Computed values

Compound	System	Theory	Remark	Result
clean Cu2O(111)	surface Cu atom (bonded to O; 1.1 Å below the adsorbate-free surface's top heavy atom; one of 2 alike) beside reacted NF3 (split into NO (with O from the slab, with no bond to the surface) and 3 × F (on Cu)), adsorbate coverage of 0.81 per nm²	r2SCAN on r2SCAN+rVV10 geometries	another termination may be more stable; the surface is metastable, as it has a lower form; includes a rearrangement of the slab; other products may be lower	initial-state Bader charge of Cu (no core hole) 0.34 e; range of initial-state Cu 2p3/2 core-level shifts among like atoms (max − min) 0.25 eV
adsorbate-free Cu (111) facet	surface Cu atom (bonded to 9 Cu, and to Ti of the adsorbate; 0.1 Å above the adsorbate-free surface's top heavy atom) beside intact adsorbed Ti(NMe2)4, adsorbate coverage of 0.67 per nm²	r2SCAN on r2SCAN+rVV10 geometries	-	initial-state Bader charge of Cu (no core hole) -0.05 e; Bader charge on Cu in the core-hole state, including the charge of the hole 0.44 e